DFT results

At the ωB97M-V//r2SCAN+rVV10 with a CCSD(T) cluster correction level, the reaction CH4(g) + H* → CH3* + H2(g) (exchange with a surface group; the two bonds swap partners) at a surface Si atom at a step's edge on H-passivated 4H-SiC(0001̄) surface with bilayer steps (slab model with a 2.62 nm² lateral cell) (remark: not checked against measurements) shows a barrier height referenced to the adsorbed state of 3.85 eV, a ΔE‡ measured from the infinitely separated reactants of 3.67 eV, an activation energy of the reverse reaction starting from the adsorbed products of 3.37 eV and a ΔE‡_overall, largest rise from any state to a subsequent one, desorption step included of 3.85 eV.

At the r2SCAN + a Boltzmann size-effect model level, Ni₂LuGe₂ (I4/mmm) ((110)-oriented single crystal, current in the (110) plane at 90° to [11̄1], completely diffuse boundary scattering at the surfaces) (remark: not checked against measurements; its bulk resistivity comes from a calculation that missed its lab check) shows a ρ(295 K) of a square wire, w = h = 5 nm of 51.4 micro-ohm cm, a ρ(295 K) of a square wire, w = h = 10 nm of 38.9 micro-ohm cm and a ρ(295 K) of a square wire, w = h = 20 nm of 32.5 micro-ohm cm.

At the RPBE level, Al-for-Si substitution at the CSL interface of tetragonal MoSi₂(110) and TiN(111) (Ti-terminated) (solute coverage 1 atom per 0.71 nm², 4:9 coincidence cell, 0.1° rotation, TiN strained 0.9% and 0.6%) (remark: not checked against measurements; an idealized interface, with no sites tried inside the TiN) shows a segregation energy at the most stable site, relative to a substitutional site in bulk MoSi₂ (negative = favorable segregation) of 0.00 eV.

At the LAK + Landauer transport level, the Σ17 (530)/[001] symmetrical tilt grain boundary in fcc silver (remark: the same calculation in r2SCAN missed its lab check) shows a specific resistance (resistance × area) of 0.129 fΩ m², a mean electron reflectivity of 10.4 % and a ballistic Landauer conductance per unit area of 0.8032 ×10¹⁵ S/m².

According to HSE06 ΔSCF, an O atom (bonded to 1 H at 1.05 Å and 2 Si at 1.72 Å; bonded to the added H; 4.2 Å into the amorphous SiO2 from the interface) at interstitial H (charge +1; 4.8 Å into the amorphous SiO2 from the interface) in a stack of (001)Si/SiO₂ structure (model no. 3) (remark: atoms' shifts narrowly missed their lab check; one small model of the interface) has an O 1s CLS vs. the same atom with the defect absent of 3.17 eV.

At the rev-vdW-DF2//r2SCAN+rVV10 level, the reaction O-SiH2(NHtBu)* + NH3 → O-SiH2(NH2)* + tBuNH2 (co-reactant's ligand exchange; following O-H* + SiH2(NHtBu)2 → O-SiH2(NHtBu)* + tBuNH2; the grafted Si is bonded to one O of the surface) on α-cristobalite SiO₂(101) surface with a single-silanol density of 4.9 nm⁻² (slab model with a 1.63 nm² lateral cell) (remark: r2SCAN+rVV10 missed its lab check on barriers; a higher saddle may lie on the way; a lower path may exist) shows a barrier height referenced to the adsorbed state of 0.87 eV, a ΔE‡ measured from the infinitely separated reactants of 0.22 eV and a ΔE‡_overall, largest rise from any state to a subsequent one, desorption step included of 1.07 eV.

At the optB88-vdW//rev-vdW-DF2 level, the conversion of Al(CH₃CH(CH₂)CH₃)* + H* to Al* + CH₃CH(CH₃)CH₃* over RhAl(110) (Al/Rh-terminated) (remark: the same calculation in rev-vdW-DF2 missed its lab check) shows an activation barrier with respect to the separately adsorbed reactants of 1.75 eV.

According to r2SCAN+rVV10, bis(ethylcyclopentadienyl)ruthenium adsorbed on clean tungsten (110) surface (1.13 nm² of surface per supercell) (remark: crowded by its periodic images; the adsorbed molecule has a nearly broken bond) has a nearest-neighbor distance from the molecule's Ru to surface W of 2.47 Å, a nearest-neighbor distance from the molecule's C to surface W of 2.15 Å, a largest Ru-C bond stretch on adsorption of 53 % and a q_Bader of the adsorbed molecule of -2.19 e.

At the ωB97M-V//r2SCAN+rVV10 with a CCSD(T) cluster correction level, the etch step (*Ge)Ge(OH)3 + H2O(g) → *GeH + Ge(OH)4(g) (H2O breaking the last Ge-Ge back bond; once the site has reacted with 2 H2O) on Si₀.₅Ge₀.₅(100)-(2×1) with one H per dimer atom (periodic surface cell, 1.22 nm² in area) (remark: r2SCAN+rVV10 missed its lab check on barriers; one random arrangement of the alloy) shows an E(TS) − E(adsorbed state) of 1.91 eV, a relative energy of the transition state, with the separated reactants as zero of 1.48 eV and an Ea,rev (from the adsorbed products) of 1.78 eV.

According to scalar-relativistic r2SCAN, a pair of neutral Mn and Tc atoms in vacuum (different orbitals for different spins, lowest state found) (remark: spin-contaminated, so the true ground state's may differ) has a 2M_S at R = 1.8 Å of 2 and a 2M_S at R = 2 Å of 2.

According to transition-state theory on optB88-vdW//r2SCAN+rVV10 (no better than guessing on published processes), the initial uptake of pentakis(dimethylamido)tantalum after the inhibitor aniline (100 Pa; a layer with a one-molecule gap in each cell wherever it stays) on clean (0001) surface of ruthenium in comparison with amorphous SiO₂ bearing 4.1 OH per square nanometer (precursor pressure at the surface 10 Pa) (remark: r2SCAN+rVV10 missed its lab check on sticking probabilities; first steps on ideal surfaces, not a film's selectivity; one patch of a glass that a learned potential made; the slab has a lower form; this approach missed its lab check on selectivity; uptake on Ru(0001) may be too high) has a log10 of the relative uptake rate on Ru(0001) versus SiO₂ at 150 °C of 0.0, a log10 of the relative uptake rate on Ru(0001) versus SiO₂ at 250 °C of -1.1 and a log10 of the relative uptake rate on Ru(0001) versus SiO₂ at 350 °C of -2.5.

According to DFT (r2SCAN), an O atom (bonded to 1 In, 1 Ga and 1 Zn; 3.37 Å from the defect) at interstitial H (charge +1; as a hydroxyl; nearest metals Ga at 2.3 Å, In at 2.8 Å, In at 2.9 Å, In at 3.2 Å and In at 3.3 Å) in reduced-density amorphous InGaZnO₄ (ρ = 5.53 g cm⁻³) (remark: such values missed their lab check; a learned potential made the glass) has a nuclear quadrupole coupling constant C_Q of ¹⁷O of 4.22 MHz and an asymmetry ηQ of the quadrupole coupling tensor of 0.56.